First-principles data

[LDA] PtSeTe in P3m1, (11-20)-oriented surface, t_film = 3.9 Å (remark: doubtful: it includes the strain energy of another functional's geometry): surface energy = 0.98 J/m2